First-principles data

At the r2SCAN+rVV10 with HSE06 band edges level, the cubic Mo3Ga (111)/trigonal La2O3 (0001) interface (remark: this method failed a lab check: a barrier's change between two metals on one substrate) shows an E_c − E_F at the interface of 1.43 eV and an E_F − E_v at the interface of 3.85 eV.
According to r²SCAN, WSi2 on top of CdTe (110) has an interface energy E_int of 2.35 J/m^2.